Simulation summary

CsCu₃Lu₂Se₅ [Cmcm]; r²SCAN shifted to the HSE06 gap; refractive index along the a axis at 589 nm: 2.94; real part of the refractive index for E ∥ b at 589 nm: 2.95; refractive index nc at 589 nm: 3.12
Ag₃CsHo₂Te₅ [Cmcm]; r²SCAN+rVV10 shifted to the HSE06 gap; refractive index along the a axis at 589 nm: 3.46; real part of the refractive index for E ∥ b at 589 nm: 3.39; refractive index nc at 589 nm: 3.61
C-type aluminum metaphosphate; r²SCAN shifted to the HSE06 gap; real part of the refractive index for E ∥ b at 589 nm: 1.59; refractive index at 589 nm for light polarized at 58° to a: 1.60; refractive index at 589 nm at 21° to the c axis: 1.60 [experiment: AlP3O9 (amorphous): refractive index = 1.531 (at 546.1 nm)]
NiCoPuO6 [P-31c]; r²SCAN+U shifted to the HSE06 gap; ordinary refractive index at 589 nm: 3.06; refractive index nc at 589 nm: 2.78
GaCl2F [Pnna]; r²SCAN+rVV10 shifted to the HSE06 gap; refractive index along the a axis at 589 nm: 1.68; real part of the refractive index for E ∥ b at 589 nm: 1.63; refractive index nc at 589 nm: 1.59
Y4Sc2C3S3 [C2/c]; r²SCAN shifted to the HSE06 gap; refractive index along the a axis at 589 nm: 3.22; real part of the refractive index for E ∥ b at 589 nm: 3.23; RI (λ = 589 nm, ⊥ ab plane): 3.61
O₃RhSc [P2₁/c]; r²SCAN shifted to the HSE06 gap; real part of the refractive index for E ∥ b at 589 nm: 2.70; refractive index at 589 nm for light polarized at 21° to a: 2.75; refractive index at 589 nm at 64° to the c axis: 2.79
Br₈NpSrTl₂ [P2/m]; r²SCAN+rVV10 shifted to the HSE06 gap; refractive index at 589 nm at 39° to the c axis: 2.04; real part of the refractive index for E ∥ b at 589 nm: 2.09; refractive index at 589 nm for light polarized at 43° to a: 2.40
0D cesium antimony iodide; r²SCAN+rVV10 shifted to the HSE06 gap; ordinary refractive index at 589 nm: 2.57; refractive index nc at 589 nm: 2.56
BeO₅Se₂ [P1̄]; r²SCAN+rVV10 shifted to the HSE06 gap; refractive index at 589 nm for light polarized at 13° to a: 1.76; refractive index n for 589 nm light polarised almost normal to the a–b plane: 1.87; index of refraction at 31° to the b-axis for a wavelength of 589 nm: 1.99
Rb5NpO6 [C2/m]; r²SCAN shifted to the HSE06 gap; refractive index at 589 nm for light polarized at 5° to a: 1.83; real part of the refractive index for E ∥ b at 589 nm: 1.83; refractive index n for 589 nm light polarised almost normal to the a–b plane: 1.85
Ba3La4O9 [R3]; r²SCAN shifted to the HSE06 gap; ordinary refractive index at 589 nm: 1.98; refractive index nc at 589 nm: 1.97